RPBE ΔSCF on r2SCAN+rVV10 geometries gives a C atom (bonded to 2 H, C and S) of intact adsorbed EtSH on clean Ir(111) surface (adsorbed at a surface density of 0.98 × 10¹⁴ per cm²) (remark: its lab check passed, but had no case like this) a core-level C 1s binding energy (from the Fermi level, calibrated to one measured line) of 284.90 eV.
r2SCAN ΔSCF on r2SCAN+rVV10 geometries predicts that a C atom (bonded to 2 H, C and Ru; one of 2 alike) of intact adsorbed tricarbonyl(2,3-dimethylbutadiene)ruthenium on hydroxylated m-HfO2(-111) slab with 2.3 singly coordinated and 2.3 bridge-bonded OH groups per nm² of surface (adsorbed at a surface density of 0.76 × 10¹⁴ per cm²) (remark: its lab check passed, but had no case like this) has a core-level C 1s binding energy (from the vacuum level of the adsorbate-free surface, calibrated to one measured line) of 289.81 eV.